Computed values

## Ta (Im-3m), (5 4 -1) surface, unreconstructed, vicinal to (110)
r²SCAN+rVV10 on rescaled PBEsol geometries results
remark: not checked against measurements; run without spin, though a magnetic state lies lower
surface energy per unit area: 3.01 J m⁻²

## unsupported 6-cation-layer (100) slab cleaved from ferroelectric o-Hf0.5Zr0.5O2 (Pca21), [001] polar axis, Hf and Zr on alternating atomic planes, H2O adsorbed on both surfaces at 2 per 26 Å² each
LDA on r²SCAN+rVV10 geometries results
remark: the same calculation in r2SCAN+rVV10 missed its lab check
surface energy per unit area (mean of both faces, relative to the crystal and free H2O at 0 K): -0.44 J m⁻²
total-energy change on adsorption per H2O added to the pristine slab (negative if stabilizing): -1.800 eV

## a free-standing (001) film of 6 cation layers cut from polar orthorhombic (Pca21) ZrO2, polar axis c, with 2 H2O taken up on each face and 1 × (H⁺ taken off on the positive face and H⁺ added on the negative face) per 27 Å² cell
HSE06 on r²SCAN+rVV10 geometries results
remark: not checked against measurements
surface energy per unit area (mean of both faces, relative to the crystal and free H2O at 0 K): -0.11 J m⁻²
energy with respect to the bulk monoclinic (P21/c) phase and isolated H2O at 0 K: 33.3 meV per cation
E_rel of the parent crystal (reference: bulk monoclinic P21/c): 62.7 meV per cation

## free-standing (100) film of 5 cation layers cut from body-centred tetragonal (P42/mnm) AlN, indexed with a = 5.3 Å, b = 5.3 Å, c = 3.1 Å, no adsorbates
one-shot HSE06 on r²SCAN+rVV10 orbitals and geometries results
remark: not checked against measurements
surface energy per unit area (mean of both faces): 1.67 J m⁻²
energy relative to bulk wurtzite (P63mc): 406.7 meV per cation
energy of the crystal that it was cut from relative to the bulk wurtzite (P63mc) phase: 66.6 meV per cation

## a free-standing (100) film of 8 cation layers cut from anatase (I41/amd) TiO2, at -2% biaxial strain, bare
r²SCAN on r²SCAN+rVV10 geometries results
remark: not checked against measurements
surface energy per unit area (mean of both faces, relative to the equally strained crystal): 0.74 J m⁻²
absolute vacuum-level difference between the two surfaces: 0.00 eV

## unsupported 8-cation-layer (110) slab cleaved from ferroelectric o-HfO2 (Pca21), polar axis ∥ c, uncapped, with in-plane lattice relaxation, areas quoted as cut
HSE06 on r²SCAN+rVV10 geometries results
remark: not checked against measurements
surface energy per unit area (mean of both faces): 1.64 J m⁻²
energy with respect to the bulk monoclinic (P21/c) phase: 540.2 meV per cation
E_rel of the parent crystal (reference: bulk monoclinic P21/c): 72.4 meV per cation
absolute vacuum-level difference between the two surfaces: 0.00 eV

## Rh2Si (Pnma), (011) slab, outer planes as cut: Si2/Rh2/Rh2/Rh2 at depths of 0.0/0.1/1.1/1.4 Å, axes: 5.5 × 3.9 × 7.4 Å
r²SCAN+rVV10//rev-vdW-DF2 results
remark: not checked against measurements
surface energy per unit area: 2.74 J m⁻²

## free-standing fluorite-type CeO2 (Fm-3m) nanosheet with (111) faces and 5 cation layers, 1 H2O adsorbed on each surface per 51 Å² cell
LDA on r²SCAN+rVV10 geometries results
remark: the same calculation in r2SCAN+rVV10 missed its lab check
surface energy per unit area (mean of both faces, relative to the crystal and free H2O at 0 K): 0.74 J m⁻²
total-energy change on adsorption per H2O added to the pristine slab (negative if stabilizing): -0.876 eV

## a free-standing (10-10) film of 8 cation layers cut from α (corundum, R-3c) Al2O3, indexed on a 4.8 × 4.8 × 13.0 Å cell, bare
PBEsol on r²SCAN+rVV10 geometries results
remark: not checked against measurements
surface energy per unit area (mean of both faces): 2.29 J m⁻²
energy relative to the bulk α (corundum, R-3c) phase: 549.0 meV per cation
absolute vacuum-level difference between the two surfaces: 0.00 eV

## rhodium silicide (RhSi) (Pnma), (001) slab, outer planes as cut: Si/Rh/Rh/Si at depths of 0.0/0.9/1.5/2.5 Å, axes: 5.6 × 3.1 × 6.4 Å
RPBE//rev-vdW-DF2 results
remark: not checked against measurements
surface energy per unit area: 1.90 J m⁻²

## RuAl (Pm-3m), (2 2 -1) surface, unreconstructed, vicinal to (110), lowest-energy edge termination in PBEsol at midway chemical potentials, whose least coordinated atom is Al with 7 neighbours, with 0.5 more Al atoms per period than the crystal and its terraces would have
r²SCAN+rVV10 on rescaled PBEsol geometries results
remark: not checked against measurements
surface energy per unit area (chemical potentials midway between the pure elements' limits): 2.70 J m⁻²

## AlMo3 (Pm-3n), (111) slab, outer planes as cut: Mo3/Al/Mo3/Al at depths of 0.0/0.7/1.4/2.1 Å
rev-vdW-DF2 results
remark: not checked against measurements
surface energy per unit area (at mid-range chemical potentials): 3.54 J m⁻²
surface energy per unit area (Al-poor limit): 3.48 J m⁻²
surface energy per unit area (Al-rich limit): 3.59 J m⁻²

## CuAl (C2/m), (310) surface, outer planes as cut: Al/Cu/Al/Cu at depths of 0.0/0.3/0.7/0.9 Å, axes: 12.1 × 4.1 × 6.9 Å
rev-vdW-DF2 results
remark: not checked against measurements
surface energy per unit area (at mid-range chemical potentials): 1.58 J m⁻²
surface energy per unit area (Al-poor limit): 1.59 J m⁻²
surface energy per unit area (Al-rich limit): 1.56 J m⁻²

## (-201)-oriented freestanding β-Ga2O3 (C2/m) film 6 cation layers thick, indexed using lattice parameters 12.2, 3.0 and 5.8 Å, 2×1 simulation cell, 6 H2O per 45 Å² added to each of the two surfaces
r²SCAN on r²SCAN+rVV10 geometries results
remark: the same calculation in r2SCAN+rVV10 missed its lab check
surface energy per unit area (mean of both faces, relative to the crystal and free H2O at 0 K): -1.14 J m⁻²
total-energy change on adsorption per H2O added to the pristine slab (negative if stabilizing): -1.036 eV

## isolated MgO(100) slab of 8 cation planes built from the B1 (Fm-3m) phase, ε_xx = ε_yy = -2%, clean slab
LDA on r²SCAN+rVV10 geometries results
remark: not checked against measurements
surface energy per unit area (mean of both faces, relative to the equally strained crystal): 1.10 J m⁻²
energy relative to the bulk rock salt (Fm-3m) phase without strain: 151.7 meV per cation
energy of the equally strained crystal that it was cut from relative to the bulk rock salt (Fm-3m) phase without strain: 7.2 meV per cation
absolute vacuum-level difference between the two surfaces: 0.00 eV

## iridium monosilicide (IrSi) (Pnma), (101) slab, outer planes as cut: Si/Si/Si/Si at depths of 0.0/0.5/1.5/2.1 Å, axes: 5.6 × 3.3 × 6.3 Å
optB88-vdW//rev-vdW-DF2 results
remark: not checked against measurements; the surface reconstructs far from this termination
surface energy per unit area (at mid-range chemical potentials): 2.92 J m⁻²